Calculated properties

Crystal & Space group & System & Functional & Remark & Lattice relaxation energy in charge state +2, starting from the relaxed structure of charge state +1 [eV] & Mean number of phonons emitted (Huang–Rhys factor) on relaxing in charge state +2 from the charge +1 geometry & ħΩ (charge +2, +2/+1 configuration coordinate) [meV] & Lattice relaxation energy in charge state +1, starting from the relaxed structure of charge state +2 [eV] & Mean number of phonons emitted (Huang–Rhys factor) on relaxing in charge state +1 from the charge +2 geometry & ħΩ (charge +1, +2/+1 configuration coordinate) [meV] \\
\hline
HfO2 & Pca21 & vacancy of O, on the O site with 4 Hf neighbours at a mean 2.18 Å, net spin 0 μB at charge +2 and 1 μB at charge +1, in a metastable form at charge +1 & HSE06 hybrid DFT & such values missed their lab check & 1.40 & 65 & 18 & 1.48 & 62 & 21 \\